First-principles data

According to PBEsol, a neutral vacant indium site (Va_In) (site 2 of 3) in In₆Ag₆Ba in No. 12 (26-atom cell, chemical potentials of the pure elements) has an energy of formation of 1.3 eV.
According to PBEsol, a (112̄0)-oriented surface of Cu₃Ni₂Pt in No. 187 (7.7 Å thick film) has a net magnetization of 0.1 μB/atom.